According to LDA, a two-dimensional structure of ReMoS$_{4}$ (-3% biaxial strain in its plane) has an average nearest-neighbour interatomic distance of 2.361 angstrom, a thickness excluding van der Waals radii of 3.363 angstrom, a shortest Re nearest-neighbour distance of 2.352 angstrom and a longest Re bond length in the first coordination shell of 2.368 angstrom.
According to PET-OMat-S (machine-learned potential), SnInAg$_{6}$ in P4/mmm has a volume per atom of 19 Å^3/atom.
According to GGA-PBEsol, BaSr2O3 in P-3m1 (P-3m1 order with 33% unlike pairs) has a unit-cell edge length a of 3.707 angstrom, a unit-cell edge length c of 9.131 angstrom, a volumetric mass density of 5.511 g cm⁻³ and an average nearest-neighbour interatomic distance of 2.609 angstrom.
At the GGA-PBEsol level, Hf$_{2}$MoC$_{3}$ in P6$_{3}$mc (+3% uniaxial strain along [11-20]) shows a density of electronic states g(E) within roughly 0.4 eV on either side of the Fermi level of 0.648 states/eV per atom, a strain energy per atom of 2.199 meV/atom and an axial stress under uniaxial loading (tensile positive) of 1.725 GPa.